DFT results

compound	space group	theory	result
NaIOF4	I4	r2SCAN	mean atomic volume 21.7 Å³/atom
Os4UTh	F-43m	r2SCAN	mean atomic volume 18.4 Å³/atom
Cd2TeI2	I-4m2	r2SCAN+rVV10	formation energy -0.61 eV/atom
Hg2Li2GeTe5	C2	r2SCAN with spin-orbit coupling	r²SCAN valence-band split-off gap Δso 0.768 eV; valence-band-edge spin splitting calculated with r²SCAN 25 meV; r2SCAN Rashba coefficient αR at the valence band maximum 0.73 eV Å; uniaxial share of the spin texture around the valence band maximum, calculated with r2SCAN 95 %; overall single-axis fraction of the VBM spin texture (r2SCAN) 85 %
ZnAgRbS2	P21/c	r2SCAN+rVV10	density ρ 4.86 g/cm3; E_compound − E_competing phases 28 meV per atom; crystal binding energy relative to isolated atoms 3.23 eV/atom
Au2AgY2	I4/mmm	PBEsol, at 300 K with vibrations	finite-temperature volume V at 300 K (DFT-PBEsol, vibrations included) 21.77 Å³/atom
HoMnO3	Pnma	r2SCAN	mean linear thermal expansion coefficient at 300 K within the full quasi-harmonic approximation (r2SCAN) 8.9 ×10⁻⁶ K⁻¹; degree of cancellation of the positive thermal expansivity contribution by negative-γ phonon modes at T = 300 K (r2SCAN meta-GGA) 0.0 %
CaPdSn2	Cmcm	r2SCAN	room-temperature resistivity 19.9 μΩ·cm